Calculated properties

Compound, Space group, Case, Theory, Remark, Result
"amorphous Si₃N₄, surface groups: 4.3 NH₂/nm² + 4.3 NH/nm²", -, "reaction [CHO2]* + Hf(NMe2)4 → NMe2* + [CHO2]Hf(NMe2)3 (Hf(NMe2)4 = tetrakis(dimethylamido)hafnium) at a full inhibitor layer of HCOOH (bound by HCOOH + NH2* → CHO2* + NH3; 4.3 per nm²), in-plane cell area 1.16 nm²", ωB97M-V//r2SCAN+rVV10, not checked against measurements; an unconfirmed saddle; its edge-sharing tetrahedra may be unusually reactive; one patch of a glass that a learned potential made; other bonds change too; the slab has a lower form, energy of the transition state with respect to the separated reactants -0.38 eV; transition-state energy relative to the adsorbed state 0.73 eV
reaction SiHOCH(CH2N(CH3)2)(CH3)* → dmap* + SiH* on Ni/Si-terminated NiSi(010) (axes b < a < c), -, dmap: 1-dimethylamino-2-propoxide, rev-vdW-DF2, not checked against measurements, ΔE_r (each adsorbed species calculated separately) -0.45 eV
"InGaZnO₄ (amorphous, low density, 5.24 g/cm³)", -, "O atom (bonded to 2 In, 1 Ga and 1 Zn at 1.94 to 2.28 Å), melt-quench model no. 2, without defects", LAK on r2SCAN geometries, such values missed their lab check; a learned potential made the glass, ¹⁷O quadrupole coupling constant (C_Q) 2.42 MHz
gaseous SiMe2(nPr)⁺, -, "singlet, cation of: dimethyl(propyl)silicon", ωB97X-D3(BJ), -, E_ZPE 4.585 eV
silicon carbide, "F-43m, No. 216", "C vacancy at the Si core of the Lomer edge dislocation, Burgers vector 1/2⟨110⟩, line along ⟨110⟩, glide plane (001), core structure: 5/7 ring, one defect per 12.3 Å of line", HSE06 on r2SCAN geometries, the same calculation in r2SCAN missed its lab check in Si; the crystal between the cell's cores is strongly sheared, "E_b to the dislocation (q = +2, E_b > 0 attractive) 1.54 eV; E_b to the dislocation (q = +1, E_b > 0 attractive) 1.83 eV; E_b to the dislocation (q = 0, E_b > 0 attractive) 2.27 eV"
Au⁻ formation from gaseous Au(NH₃) by electron attachment with loss of neutral NH₃, -, -, PBE0-D3(BJ)//ωB97X-D3(BJ), not checked against measurements, thermodynamic energy threshold E_thr at 0 K -1.52 eV
elementary step CH₃Br* → CH₃* + Br* at the N/Ti-terminated (100) surface of TiN, -, -, rev-vdW-DF2, -, "C-Br bond length in the transition state (breaking bond) 2.53 Å; imaginary frequency of the transition state (magnitude, rigid slab) 182 cm^-1; q_Bader(ads) at the TS -0.51 e; zero-point vibrational energy correction to the forward reaction barrier -0.12 eV"
neutral Cs atom interacting with a neutral Pt atom in vacuum, -, "lowest electronic state found, relative to the separated-atom limit", scalar-relativistic MP2, "not checked against measurements; less sure, as one determinant describes the pair poorly", energy relative to the separated atoms at R = 0.8 Å 886.8 eV; energy relative to the separated atoms at R = 0.9 Å 554.2 eV
neutral Cd atom interacting with a neutral Tl atom in vacuum, -, "lowest electronic state found, positive when Tl carries the partial positive charge", scalar-relativistic r2SCAN, -, μ(R = 0.4 Å) 1.11 D; μ(R = 0.45 Å) -0.52 D; μ(R = 0.5 Å) -0.78 D; μ(R = 0.6 Å) 1.02 D; μ(R = 0.7 Å) 0.40 D; μ(R = 0.8 Å) 0.12 D
gas-phase electron-impact dissociative ionization Pd(CO)₂ + e⁻ → CO⁺ + Pd(CO) + 2e⁻, -, -, ωB97M-V//ωB97X-D3(BJ), not checked against measurements, thermodynamic energy threshold E_thr at 0 K 15.47 eV
Si₄₀C₄₄H₆₀ model of a-SiC:H at 42 at% H, -, "reaction Si-C + NH3 → Si-NH2 + H-C of one molecule with one Si-C bond, at one 1.91 Å bond picked for a low transition state and for a low product, with the attacked Si bonded to 1 H and 3 C, and the leaving C to 1 H and 3 Si at angles of 101°, 103° and 131° to the bond, in the product", r2SCAN+rVV10, the glass is a bond-switching model, distance between the attacked Si and the leaving C 3.55 Å; separation between the Si under attack and the incoming molecule's N 1.72 Å; d(N_molecule–H_transferred) 2.63 Å; d(C_leaving–H_transferred) 1.09 Å
a-HfO₂ slab with 6.7 surface OH per nm², -, "reaction Hf(NEtMe)4 → HfC12H32N4(H)* (in which the surface's O-H bond parts, with what it took from the surface in brackets; Hf(NEtMe)4 = tetrakis(ethylmethylamido)hafnium) at a full inhibitor layer of aniline (bound by aniline + OH* → C6H6N* + H2O; 4.2 per nm²), less one molecule per cell,, in-plane cell area 1.19 nm²", rev-vdW-DF2//r2SCAN+rVV10, not checked against measurements; one patch of a glass that a learned potential made, "energy of the transition state with respect to the separated reactants -0.50 eV; E_TS(inhibited) − E_TS(uninhibited), each at its best site 0.73 eV; ΔE_rxn (separated reactants → adsorbed products) -0.98 eV"